Computed values

Task: estimate the DFT-r2SCAN result for Pt4Cu3 (space group R3).
Answer: interband imaginary permittivity ε″ at 0.5 eV 126, interband imaginary permittivity ε″ at 0.75 eV 99, interband imaginary permittivity ε″ at 1 eV 78, interband imaginary permittivity ε″ at 1.25 eV 61, interband imaginary permittivity ε″ at 1.5 eV 43 and interband imaginary permittivity ε″ at 2 eV 23

Q: What does DFT-r2SCAN give for MnPd5Ag2 (space group I4/mmm, #139)?
A: The interband imaginary permittivity ε″ at 3 eV is 11 and the interband imaginary permittivity ε″ at 5 eV is 4.7.

Task: estimate the DFT-r2SCAN result for SrCa2Rh (space group Cmcm, #63).
Answer: interband imaginary permittivity ε″ at 3 eV 6.4 and interband imaginary permittivity ε″ at 5 eV 2.3

Q: What does DFT-r2SCAN give for La4Sc (space group I4/mmm, #139)?
A: The interband imaginary permittivity ε″ at 3 eV is 8.9 and the interband imaginary permittivity ε″ at 5 eV is 3.2.

Task: estimate the DFT-r2SCAN result for Rh2ZnIn2 (space group Immm, #71).
Answer: interband imaginary permittivity ε″ at 3 eV 7.6 and interband imaginary permittivity ε″ at 5 eV 11

Task: estimate the DFT-r2SCAN result for VCr2Si (space group P42/mmc, #131).
Answer: interband imaginary permittivity ε″ at 3 eV 24 and interband imaginary permittivity ε″ at 5 eV 8.0

Task: estimate the DFT-r2SCAN result for AgAu4In (space group C2/m, #12).
Answer: interband imaginary permittivity ε″ at 3 eV 6.9 and interband imaginary permittivity ε″ at 5 eV 4.4

Q: What does DFT-r2SCAN give for Ti3GeC (space group Pnma, #62)?
A: The interband imaginary permittivity ε″ at 0.5 eV is 46, the interband imaginary permittivity ε″ at 0.75 eV is 34, the interband imaginary permittivity ε″ at 1 eV is 24, the interband imaginary permittivity ε″ at 1.25 eV is 20, the interband imaginary permittivity ε″ at 1.5 eV is 17 and the interband imaginary permittivity ε″ at 2 eV is 18.

Task: estimate the DFT-r2SCAN result for CaMnCoC2 (space group I-4m2, #119).
Answer: interband imaginary permittivity ε″ at 0.5 eV 30, interband imaginary permittivity ε″ at 0.75 eV 19, interband imaginary permittivity ε″ at 1 eV 18, interband imaginary permittivity ε″ at 1.25 eV 22, interband imaginary permittivity ε″ at 1.5 eV 15 and interband imaginary permittivity ε″ at 2 eV 11

Task: estimate the DFT-r2SCAN result for La2PdAl2 (space group C2/m, #12).
Answer: interband imaginary permittivity ε″ at 3 eV 9.2 and interband imaginary permittivity ε″ at 5 eV 7.2

Task: estimate the DFT-r2SCAN result for ScRu2Ge2 (space group I4/mmm, #139).
Answer: interband imaginary permittivity ε″ at 0.5 eV 44, interband imaginary permittivity ε″ at 0.75 eV 31, interband imaginary permittivity ε″ at 1 eV 20, interband imaginary permittivity ε″ at 1.25 eV 11, interband imaginary permittivity ε″ at 1.5 eV 12 and interband imaginary permittivity ε″ at 2 eV 17

Q: What does DFT-r2SCAN give for Y3IrAl3GeSi (space group P-6, #174)?
A: The interband imaginary permittivity ε″ at 3 eV is 18 and the interband imaginary permittivity ε″ at 5 eV is 8.9.

Q: What does DFT-r2SCAN give for ordered ScTa0.5Nb0.5Ge (space group P-4m2, #115)?
A: The interband imaginary permittivity ε″ at 0.5 eV is 36, the interband imaginary permittivity ε″ at 0.75 eV is 22, the interband imaginary permittivity ε″ at 1 eV is 18, the interband imaginary permittivity ε″ at 1.25 eV is 20, the interband imaginary permittivity ε″ at 1.5 eV is 23 and the interband imaginary permittivity ε″ at 2 eV is 20.

Task: estimate the DFT-r2SCAN result for Sc4Ru7Ge6 (space group Im-3m, #229).
Answer: interband imaginary permittivity ε″ at 0.5 eV 48, interband imaginary permittivity ε″ at 0.75 eV 40, interband imaginary permittivity ε″ at 1 eV 32, interband imaginary permittivity ε″ at 1.25 eV 31, interband imaginary permittivity ε″ at 1.5 eV 20 and interband imaginary permittivity ε″ at 2 eV 22

Q: What does DFT-r2SCAN give for La3Rh7Sb4 (space group C2/m, #12)?
A: The interband imaginary permittivity ε″ at 3 eV is 12 and the interband imaginary permittivity ε″ at 5 eV is 8.6.

Q: What does DFT-r2SCAN give for ordered Hf0.75Zr0.25As (space group P3m1, #156)?
A: The interband imaginary permittivity ε″ at 0.5 eV is 49, the interband imaginary permittivity ε″ at 0.75 eV is 40, the interband imaginary permittivity ε″ at 1 eV is 34, the interband imaginary permittivity ε″ at 1.25 eV is 32, the interband imaginary permittivity ε″ at 1.5 eV is 29 and the interband imaginary permittivity ε″ at 2 eV is 17.

Task: estimate the DFT-r2SCAN result for Cu9Ag (space group Pmmm, #47).
Answer: interband imaginary permittivity ε″ at 0.5 eV 22, interband imaginary permittivity ε″ at 0.75 eV 4.6, interband imaginary permittivity ε″ at 1 eV 1.8, interband imaginary permittivity ε″ at 1.25 eV 0.92, interband imaginary permittivity ε″ at 1.5 eV 0.64 and interband imaginary permittivity ε″ at 2 eV 7.3

Task: estimate the r2SCAN+rVV10 result for LiTl3Sb2Se6 (space group C2/m, #12).
Answer: interband imaginary permittivity ε″ at 0.5 eV 36, interband imaginary permittivity ε″ at 0.75 eV 13, interband imaginary permittivity ε″ at 1 eV 5.3, interband imaginary permittivity ε″ at 1.25 eV 4.9, interband imaginary permittivity ε″ at 1.5 eV 8.9 and interband imaginary permittivity ε″ at 2 eV 15

Task: estimate the DFT-r2SCAN result for Sc4Rh7Ge6 (space group Im-3m, #229).
Answer: interband imaginary permittivity ε″ at 0.5 eV 23, interband imaginary permittivity ε″ at 0.75 eV 14, interband imaginary permittivity ε″ at 1 eV 19, interband imaginary permittivity ε″ at 1.25 eV 17, interband imaginary permittivity ε″ at 1.5 eV 23 and interband imaginary permittivity ε″ at 2 eV 26

Task: estimate the DFT-r2SCAN result for SmAu2Al2 (space group P4/nmm, #129).
Answer: interband imaginary permittivity ε″ at 0.5 eV 54, interband imaginary permittivity ε″ at 0.75 eV 28, interband imaginary permittivity ε″ at 1 eV 27, interband imaginary permittivity ε″ at 1.25 eV 28, interband imaginary permittivity ε″ at 1.5 eV 18 and interband imaginary permittivity ε″ at 2 eV 11

Task: estimate the DFT-r2SCAN result for AgAuTe (space group F-43m, #216).
Answer: interband imaginary permittivity ε″ at 0.5 eV 21, interband imaginary permittivity ε″ at 0.75 eV 29, interband imaginary permittivity ε″ at 1 eV 21, interband imaginary permittivity ε″ at 1.25 eV 14, interband imaginary permittivity ε″ at 1.5 eV 10 and interband imaginary permittivity ε″ at 2 eV 8.2

Q: What does DFT-r2SCAN give for La6Ru2Au (space group C2/m, #12)?
A: The interband imaginary permittivity ε″ at 0.5 eV is 88, the interband imaginary permittivity ε″ at 0.75 eV is 56, the interband imaginary permittivity ε″ at 1 eV is 37, the interband imaginary permittivity ε″ at 1.25 eV is 28, the interband imaginary permittivity ε″ at 1.5 eV is 23 and the interband imaginary permittivity ε″ at 2 eV is 21.

Task: estimate the DFT-r2SCAN result for ZrZn2 (space group P63/mmc, #194).
Answer: interband imaginary permittivity ε″ at 0.5 eV 57, interband imaginary permittivity ε″ at 0.75 eV 46, interband imaginary permittivity ε″ at 1 eV 41, interband imaginary permittivity ε″ at 1.25 eV 27, interband imaginary permittivity ε″ at 1.5 eV 22 and interband imaginary permittivity ε″ at 2 eV 15

Q: What does DFT-r2SCAN give for TaRh6Ga5 (space group Cmmm)?
A: The interband imaginary permittivity ε″ at 0.5 eV is 25, the interband imaginary permittivity ε″ at 0.75 eV is 20, the interband imaginary permittivity ε″ at 1 eV is 26, the interband imaginary permittivity ε″ at 1.25 eV is 24, the interband imaginary permittivity ε″ at 1.5 eV is 18 and the interband imaginary permittivity ε″ at 2 eV is 17.